Computed values

Formula  Case  Method  Remark  Base-10 logarithm of the reaction probability per incident gas molecule at 300 °C, if not blocked by the layer
H₂O₂* → OOH* + H* on Ir(111) precovered with 7.8 CO/nm²  1.03 nm² cell  harmonic transition-state theory on RPBE//rev-vdW-DF2  the layer rearranges into a higher form than its reference, and a lower one may exist; any barrier to entering the layer is left out  -12.6